First-principles data

Crystal & Space group & Case & Method & N(E) within ~0.2 eV of E$_{F}$ [states/eV per atom] \\
\hline
tetragonal Sc$_{4}$TiIr$_{5}$(1 1 0) slab & P4/mmm & 8.7 Å thick film & LDA & 0.713 \\